* rhombohedral Zn$_3$InAlS$_6$ [No. 160], at the lattice parameters of Zn$_3$GaAlS$_6$: HISS calculated minimum direct energy gap 1.232 eV